Computed values

We ran PET-OMat-S (machine-learned potential) on orthorhombic Sn3Si5 [Cmm2] and found that its average volume per atom is 25.7 Å³ per atom.
We ran r2SCAN on rutile VO2 [P42/mnm] ((001) biaxial strain, ε = +1%) (remark: doubtful) and found that its a-axis lattice constant is 4.616 Å, its length of lattice vector c is 2.751 Å, its density is 4.700 g/cm^3, its average nearest-neighbor distance ⟨d_NN⟩ is 1.905 Å, its shortest O–neighbor distance in the first coordination shell is 1.905 Å and its d_max from O to its first coordination shell is 1.946 Å. In the lab, unstrained VO2 (C4 (rutile type), P42/mnm) shows a density of 4.65 g/cm³. In the lab, unstrained VO2 (rutile, P42/mnm) shows a = 4.551, c = 2.851 Å (346 K).
When AlGaN2 [P4/mmm] (+0.5% uniaxial strain along [110]) is calculated with HSE06@PBE, the calculated band-gap energy is 2.34 eV.
We ran vdW-DF-C09 on orthorhombic Ti2TaMo3 [Cmmm] ((001) biaxial strain, ε = -2%) and found that its DOS within ~0.2 eV of E_F is 1.153 states/eV per atom.